| Crystal | System | Theory | Remark | Result |
|---|---|---|---|---|
| titanium–strontium neutral-atom pair in isolation | lowest electronic state found, classical scattering by the repulsive part of the potential, Ti striking Sr at rest, by laboratory energy | scalar-relativistic r²SCAN | not checked against measurements | nuclear stopping cross section at 155 eV 292 eV Å²; nuclear stopping cross section at 464 eV 530 eV Å²; nuclear stopping cross section at 1546 eV 913 eV Å²; nuclear stopping cross section at 4639 eV 1330 eV Å² |
| (CH3)2CHNHCH(CH2)CH3⁻ formation by electron attachment to gas-phase HNiPr2 with loss of a neutral hydrogen atom | parent molecule: diisopropylamine | B2GP-PLYP-D3(BJ)//ωB97X-D3(BJ) | not checked against measurements | thermochemical onset at 0 K 3.95 eV |